{"formula": "monoclinic MgZn3Se4", "sg": "Cm, monoclinic", "xc": "SCAN0", "theoretical VBM–CBM gap [eV]": 3.5}
{"formula": "monoclinic Cs2KAg3O6", "sg": "C2/m, monoclinic", "case": "same cell size and shape as KRb2Ag3O6", "xc": "HSE06", "theoretical VBM–CBM gap [eV]": 2.3}
{"formula": "monoclinic C5H10N2O5", "sg": "C2/c, monoclinic", "case": "at a pressure of 1.5 GPa", "xc": "DD-r2SCANH", "theoretical VBM–CBM gap [eV]": 8.8}
{"formula": "CoCu2", "sg": "P-3m1", "xc": "LDA", "theoretical VBM–CBM gap [eV]": 0.0}
{"formula": "orthorhombic LuMnRh2", "sg": "Pmmm, orthorhombic", "xc": "PBEsol+DMFT", "theoretical VBM–CBM gap [eV]": 0.0}
{"formula": "SrMgAg2Au3", "sg": "C2", "xc": "HSE12s", "theoretical VBM–CBM gap [eV]": 0.0}
{"formula": "orthorhombic ScCoAlGa", "sg": "Cmc21, orthorhombic", "xc": "r²SCAN", "theoretical VBM–CBM gap [eV]": 0.0}
{"formula": "tetragonal MnN", "sg": "I4/mmm, tetragonal", "case": "+1% biaxial strain parallel to (100)", "xc": "PBEsol+DMFT", "theoretical VBM–CBM gap [eV]": 0.0}
{"formula": "trigonal Zr2N2Te", "sg": "P-3m1, trigonal", "case": "uniaxially strained by +0.75% along [11-20]", "xc": "HSE06", "theoretical VBM–CBM gap [eV]": 0.0}
{"formula": "Ga3BP4", "sg": "I-42m", "xc": "MVS", "theoretical VBM–CBM gap [eV]": 1.7}
{"formula": "rhombohedral C3H12GaN", "sg": "R3m, rhombohedral", "case": "at a pressure of 8 GPa", "xc": "vdW-DF3-opt1", "theoretical VBM–CBM gap [eV]": 4.9}
{"formula": "WAu5", "sg": "Cmmm", "xc": "HSE06", "theoretical VBM–CBM gap [eV]": 0.0}
{"formula": "cubic Pd3Al", "sg": "Fm-3m, cubic", "xc": "PBEsol+DMFT", "theoretical VBM–CBM gap [eV]": 0.0}
{"formula": "monoclinic C6H3Cl3", "sg": "C2/c, monoclinic", "case": "-1.6% biaxial strain parallel to (001)", "xc": "GW (G₀W₀@r2SCAN)", "theoretical VBM–CBM gap [eV]": 6.3}
{"formula": "Pb3CdSnTe5", "sg": "R3m", "case": "-0.8% biaxial strain in the (0001) plane", "xc": "PBEsol", "theoretical VBM–CBM gap [eV]": 0.2}
{"formula": "Ti4AuTl3", "sg": "P4/mmm", "xc": "HSE06", "theoretical VBM–CBM gap [eV]": 0.0}
{"formula": "triclinic C4H5NO4S", "sg": "P-1, triclinic", "case": "+4.5% equibiaxial strain in (001), other strain components zero", "xc": "rVV10", "theoretical VBM–CBM gap [eV]": 3.6}
{"formula": "monoclinic Hf2TiS4Se2", "sg": "Cm, monoclinic", "xc": "rev-vdW-DF2", "remark": "doubtful: the gap is so narrow that the bands may be crossed or inverted", "theoretical VBM–CBM gap [eV]": 0.1}
{"formula": "monoclinic CsCr5Se8", "sg": "C2/m, monoclinic", "case": "at a pressure of 0.5 GPa", "xc": "OFR2", "theoretical VBM–CBM gap [eV]": 0.3}
{"formula": "cubic Re3Si", "sg": "Pm-3n, cubic", "xc": "HSE06", "theoretical VBM–CBM gap [eV]": 0.0}
{"formula": "cubic PbHg3S4", "sg": "P-43m, cubic", "xc": "TASK", "theoretical VBM–CBM gap [eV]": 1.2}
{"formula": "orthorhombic Mo3Rh4Co", "sg": "Cmm2, orthorhombic", "xc": "OFR2", "theoretical VBM–CBM gap [eV]": 0.0}
{"formula": "tetragonal Ta3Hf4", "sg": "I4/mmm, tetragonal", "xc": "PBEsol", "theoretical VBM–CBM gap [eV]": 0.0}
{"formula": "cubic Ga2RuIr", "sg": "Fm-3m, cubic", "xc": "HSE06", "theoretical VBM–CBM gap [eV]": 0.0}